Within rev-vdW-DF2, an ordered monolayer of the carboxylic acid C8H8O2 (R-COOH → RCOO* + H*, R = benzyl, H* on a surface anion) on bare rutile SnO2(110) (3.11 molecules per nm², 2 per cell) (remark: this kind of calculation missed its lab check; sensitive to the slab's thickness) is found to have a film thickness from the topmost atom of the uncoated substrate to the topmost atom of the monolayer, ignoring hydrogen of 5.1 Å. Within rev-vdW-DF2, an ordered monolayer of the thiol C18H38S (R-SH → RS* + H*, R = octadecyl, H* on a surface anion) on bare monoclinic ZrO2(001) (3.73 molecules per nm², 1 per cell) (remark: this kind of calculation missed its lab check) is found to have a film thickness from the topmost atom of the uncoated substrate to the topmost atom of the monolayer, ignoring hydrogen of 16.1 Å.